Crystal & Symmetry & Theory & Result \\
\hline
Fe$_{3}$Co$_{4}$Si & P4/mmm & r2SCAN & volumetric mass density 7.97 g/cm³; energy relative to the most stable decomposition products 15 meV per atom; crystal binding energy relative to isolated atoms 5.00 eV atom⁻¹; N(E$_{F}$) 0.27 per eV per atom \\
SrAg$_{2}$Al$_{5}$ & Immm & r2SCAN & volumetric mass density 4.59 g/cm³; energy relative to the most stable decomposition products 15 meV per atom; N(E$_{F}$) 0.25 per eV per atom \\
La$_{2}$EuO$_{3}$ & P$\bar{3}$m1 & r2SCAN+rVV10 & volumetric mass density 8.01 g/cm³; energy relative to the most stable decomposition products 5 meV per atom; crystal binding energy relative to isolated atoms 6.36 eV atom⁻¹; N(E$_{F}$) 0.36 per eV per atom \\
PuTa$_{2}$Ru$_{3}$ & P4/mmm & r2SCAN & volumetric mass density 14.56 g/cm³; energy relative to the most stable decomposition products -23 meV per atom; crystal binding energy relative to isolated atoms 6.74 eV atom⁻¹; N(E$_{F}$) 0.42 per eV per atom \\
BaAuSn$_{3}$ & I4mm & LDA & volumetric mass density 8.51 g/cm³; energy relative to the most stable decomposition products -28 meV per atom; N(E$_{F}$) 0.24 per eV per atom \\
Cs$_{2}$GaF$_{5}$ & Pnma & r2SCAN+rVV10 & volumetric mass density 5.04 g/cm³; energy relative to the most stable decomposition products -5 meV per atom; crystal binding energy relative to isolated atoms 4.24 eV atom⁻¹ \\
La$_{2}$PI$_{2}$ & P$\bar{3}$m1 & r2SCAN+D4 & volumetric mass density 5.21 g/cm³; energy relative to the most stable decomposition products -56 meV per atom; N(E$_{F}$) 0.36 per eV per atom \\
Sc$_{2}$Te$_{5}$O$_{13}$ & P$\bar{1}$ & r2SCAN+rVV10 & volumetric mass density 5.56 g/cm³; energy relative to the most stable decomposition products -11 meV per atom; crystal binding energy relative to isolated atoms 4.75 eV atom⁻¹ \\
α-silver gallium oxide & - & r2SCAN+rVV10 & volumetric mass density 7.35 g/cm³; energy relative to the most stable decomposition products -67 meV per atom; crystal binding energy relative to isolated atoms 4.44 eV atom⁻¹ \\
terbium(III) telluride & Fddd & r2SCAN+rVV10 & volumetric mass density 6.70 g/cm³; energy relative to the most stable decomposition products -58 meV per atom \\
Y$_{4}$As$_{3}$ & R$\bar{3}$m & r2SCAN & volumetric mass density 5.13 g/cm³; energy relative to the most stable decomposition products 50 meV per atom; crystal binding energy relative to isolated atoms 5.09 eV atom⁻¹; N(E$_{F}$) 0.39 per eV per atom \\
Ta24NbW7 & Fm-3m & r2SCAN & volumetric mass density 17.01 g/cm³; energy relative to the most stable decomposition products 24 meV per atom; crystal binding energy relative to isolated atoms 7.94 eV atom⁻¹; N(E$_{F}$) 1.06 per eV per atom \\